Computed values

Crystal  Space group  Method  Average volume per atom [Å³ per atom]
CrAu₆Al₂  #69  r2SCAN  16.5
C₂₈H₂₀Cl₆N₄  #2  r²SCAN+rVV10  11.2
V₄AlC₂Sb  #187  r2SCAN  12.7
Ti₄SnSb  #107  r2SCAN  19.0